Computed values

LDA run on 1T-TiSe2, (0001) plane strained biaxially by -3.6%, remaining dimensions unchanged finished: lowest zone-center optical phonon frequency (negative if imaginary) = 147.7 cm^-1
PET-OMat-S (machine-learned potential) run on AgCu3Al in R3m finished: lowest zone-center optical phonon frequency (negative if imaginary) = 57.37 cm^-1